r2SCAN shifted to the HSE06 gap run on Na2CdSi2O6 (space group Pmn21) finished: long-wavelength refractive index = 1.63, ion-clamped dielectric constant = 2.66, refractive index at 589 nm = 1.65, optical anisotropy Δn in the long-wavelength limit = 0.012, birefringence at 589 nm = 0.012, Abbe value = 56
r2SCAN+rVV10 shifted to the HSE06 gap run on RbYTiS4 (space group P21/m) finished: long-wavelength refractive index = 2.27, ion-clamped dielectric constant = 5.17, refractive index at 589 nm = 2.43, optical anisotropy Δn in the long-wavelength limit = 0.124, birefringence at 589 nm = 0.165, Abbe value = 10
r2SCAN shifted to the HSE06 gap run on NaCuMg2F8 (space group Cmmm) finished: long-wavelength refractive index = 1.53, ion-clamped dielectric constant = 2.33, refractive index at 589 nm = 1.56, optical anisotropy Δn in the long-wavelength limit = 0.002, birefringence at 589 nm = 0.008, Abbe value = 17
r2SCAN shifted to the HSE06 gap run on NaCu2NbS4 (space group #40) finished: long-wavelength refractive index = 2.33, ion-clamped dielectric constant = 5.41, refractive index at 589 nm = 2.51, optical anisotropy Δn in the long-wavelength limit = 0.136, birefringence at 589 nm = 0.166, energy at which direct absorption first reaches 1 per micrometre = 2.96 eV
r2SCAN shifted to the HSE06 gap run on NaLaGa4S8 (space group #70) finished: long-wavelength refractive index = 2.29, ion-clamped dielectric constant = 5.26, refractive index at 589 nm = 2.39, optical anisotropy Δn in the long-wavelength limit = 0.124, birefringence at 589 nm = 0.142, Abbe value = 18
r2SCAN+rVV10 shifted to the HSE06 gap run on Cs2MnVSe4 (space group Fddd) finished: long-wavelength refractive index = 2.18, ion-clamped dielectric constant = 4.77, refractive index at 589 nm = 2.62, optical anisotropy Δn in the long-wavelength limit = 0.316, birefringence at 589 nm = 1.102, energy at which direct absorption first reaches 1 per micrometre = 2.18 eV
r2SCAN+U+rVV10 shifted to the HSE06 gap run on Ag2NiI4 (space group #42) finished: long-wavelength refractive index = 2.20, ion-clamped dielectric constant = 4.83, refractive index at 589 nm = 2.54, optical anisotropy Δn in the long-wavelength limit = 0.107, birefringence at 589 nm = 0.315, energy at which direct absorption first reaches 1 per micrometre = 2.13 eV
r2SCAN shifted to the HSE06 gap run on CaLa2BiO6 (space group #146) finished: long-wavelength refractive index = 2.22, ion-clamped dielectric constant = 4.92, refractive index at 589 nm = 2.27, optical anisotropy Δn in the long-wavelength limit = 0.070, birefringence at 589 nm = 0.184, energy at which direct absorption first reaches 1 per micrometre = 1.30 eV